| Compound | Symmetry | Functional | Result |
|---|---|---|---|
| Cu6Mn9O20 | P-1 | r2SCAN+U | calculated least direct gap 0.18 eV |
| Ga6Ba5O14 | #36 | hybrid DFT (HSE06) | calculated least direct gap 4.66 eV; calculated band gap with spin-orbit coupling 4.54 eV; density 5.42 g/cm³; energy above competing phases 44 meV/atom |
| Ca12AgV7O32 | P1 | hybrid DFT (HSE06) | calculated least direct gap 2.32 eV |
| K2CuVSe4 | Fddd | hybrid DFT (HSE06) | calculated least direct gap 2.10 eV; calculated band gap with spin-orbit coupling 1.91 eV |